Simulation summary

* thermal ALD of CoSi2 on Co/Si-terminated CoSi2(110) from Co(iPr-dad)2, then SiH3Cl, doses: 10 Pa for 2 s then 100 Pa for 10 s, with 5 s purges, iPr-dad: 1,4-diisopropyl-1,4-diazabutadiene: a mean-field microkinetic model on r2SCAN+rVV10//rev-vdW-DF2 (worse than guessing on published processes) (remark: this model missed its lab check; the model has no sink for the precursor's carbon, so any that stays limits growth; saturation is unsure, as dense layers rebuild the surface; no growth of CoSi2, with solid SiC favoured; that may be false, as this functional puts deposition too far uphill) net growth per cycle (GPC) of Co at 400 °C 0.00 atoms/nm², net growth per cycle (GPC) of Si at 400 °C 0.00 atoms/nm²